When layered hexagonal (held flat) Al<sub>0.67</sub>Sc<sub>0.33</sub>N with P on 4.17% of the anion sites (stress-free, Al<sub>32</sub>Sc<sub>16</sub>P<sub>2</sub>N<sub>46</sub> SQS supercell, one configuration) is calculated with r²SCAN+rVV10, the effective coordination number of P is 4.9 and the mean bond length of P is 2.384 Å.
When NiCp(NO) adsorbed on Si-terminated NiSi2(111) precovered with 5.2 CH3 per nm² (supercell area of 1.15 nm²) is calculated with rev-vdW-DF2, the Ni-N bond length within the adsorbate is 1.85 Å and the N-O bond length within the adsorbate is 1.51 Å.
We ran r²SCAN on HSE06 geometries on the O<sub>i</sub>–S<sub>O</sub> pair in α-quartz silicon(IV) oxide (charge -1, spin 1/2, about C1 symmetry, nucleus: Si with 4 O at 1.59 to 1.64 Å, 2.89 Å from the atom with the most spin) (remark: this charge is never the stable one) and found that its net spin on the atom (in its Voronoi cell) is -0.004 electrons.
We ran harmonic transition-state theory on optB88-vdW//rev-vdW-DF2 on the dissociation of adsorbed CHCHCHCHCCHCH into adsorbed CHCHCCHCHCHC and H on Rh(100) (remark: the same calculation in rev-vdW-DF2 missed its lab check on barriers) and found that its log10 of the forward rate constant in s⁻¹ (200 °C) is 8.1, its log10 of the forward rate constant in s⁻¹ (300 °C) is 9.1, its log10 of the forward rate constant in s⁻¹ (400 °C) is 9.8 and its log10 of the backward rate constant in s⁻¹ (300 °C, per site at unit coverages) is 6.6.
When a surface O atom (bonded to Hf, and to Hf of the adsorbate; 0.7 Å above the adsorbate-free surface's top heavy atom) beside the adsorbed product of the step O-H* + (O)2HfCl2* → (O)3HfCl* + HCl (earlier: HfCl4 binds at O-H and loses Cl as HCl, then the grafted group loses Cl as HCl to another O-H) on HfO<sub>2</sub>(001) (monoclinic, hydroxylated, bridging OH at 7.6 nm⁻²) (at a coverage of 0.95/nm²) is calculated with r²SCAN+rVV10 (remark: the product may have lower forms), the bond length O-Hf is 1.99 Å and the bond length O-Hf (to the adsorbate) is 1.95 Å.
We ran PBEsol on cation-deficient wurtzite Zn<sub>0.67</sub>Mg<sub>0.33</sub>O with 4.17% of cation sites vacant to compensate Sc on 8.33% of cation sites (stress-free, Zn<sub>26</sub>Mg<sub>16</sub>Sc<sub>4</sub>O<sub>48</sub> SQS supercell, one configuration) (remark: not checked against measurements) and found that its static permittivity perpendicular to c (at fixed strain) is 7.99 and its static permittivity along c (at fixed strain) is 12.34.
We ran HSE06 on r²SCAN geometries on an O atom (bonded to 1 In and 2 Ga at 1.84 to 2.14 Å) (the lower in coupling of 2 such) in amorphous indium gallium oxide with an atomic In:Ga ratio of 1:5 (undefected host, quenched structure no. 3) (remark: such values missed their lab check; a learned potential made the glass) and found that its quadrupole coupling C_Q of ¹⁷O is 4.71 MHz.
When the reaction Ru(acac)2(CO)2* → Ru(acac)(CO)2* + acac* on Ru(0001) precovered with 3.8 NH per nm² (1.59 nm² cell, acac: acetylacetonate) is calculated with harmonic transition-state theory on RPBE//rev-vdW-DF2 (remark: DFT didn't follow the whole path; may be too fast, as any rise to the separated fragments isn't counted; the reactant is unbound in this method, so this means little), the log10 of the forward rate constant in s⁻¹ (200 °C) is 5.7, the log10 of the forward rate constant in s⁻¹ (300 °C) is 7.1 and the log10 of the forward rate constant in s⁻¹ (400 °C) is 8.1.
We ran ωB97M-V/C-PCM//B3LYP-D4 on H<sub>3</sub>O⁺-assisted cleavage of the Si–Ge bond by HF in water for the SiH(GeH<sub>3</sub>)<sub>2</sub>-GeH<sub>3</sub> cluster model of SiGe (microsolvated by 3 additional H2O, c(preassociated etchant) = 1 mol/L, direct path without an adduct) (remark: this method missed its lab check) and found that its Gibbs energy of the reactant complex relative to the separated reactants (25 °C) is 50.6 kJ/mol, its Gibbs energy of the transition state relative to the separated reactants (Si-F forms, Si-Ge breaks and 3 H transfers, 25 °C) is 167.8 kJ/mol and its Gibbs energy of the product complex relative to the separated reactants (25 °C) is -15.6 kJ/mol.
When one impact of a neutral 25 eV F atom on single-layer MoS<sub>2</sub> (incident along the normal, aimed at a point 0.1 Å from the highest Mo atom, on a line that passes 1.77 Å from S at the top and 1.80 Å from S at the top, slab at 0 K, at the moment of the greatest force on the projectile) is calculated with r²SCAN+rVV10 on r²SCAN geometries (remark: not checked against measurements; one trajectory, not a mean), the potential energy (relative to the slab at rest and the projectile far away) is 19.46 eV.
We ran LAK on r²SCAN geometries on an H atom (of a hydroxyl; nearest O at 0.963 and 3.34 Å; its O has Zn at 2.00 Å (which has 3 O), In at 2.14 Å (5 O)) at interstitial H (charge -1; as a hydroxyl; nearest metals Zn at 2.6 Å, In at 2.7 Å, Ga at 3.4 Å, Ga at 3.5 Å and Zn at 3.6 Å) in amorphous InGaZnO4 of low density (5.24 g/cm³) (remark: such values missed their lab check, which had only other elements; a learned potential made the glass; metals trap two of the electrons, and in HSE06 such forms are almost never as stable as charge +1; includes a lasting rearrangement of the glass) and found that its quadrupole coupling C_Q of ²H is 0.314 MHz and its field-gradient asymmetry η is 0.04.
When a Si<sub>i</sub> center in elemental silicon (Si) (overall spin moment 1 μB when the defect charge is +1, 0 μB when it is 0, metastable arrangement when it is +1) is calculated with HISS (remark: one charge is never the lowest (negative U)), the mass-weighted displacement ΔQ between the charge states (+1/0) is 4.86 amu^½ Å and the largest displacement of an atom between the charge states (+1/0) is 0.73 Å.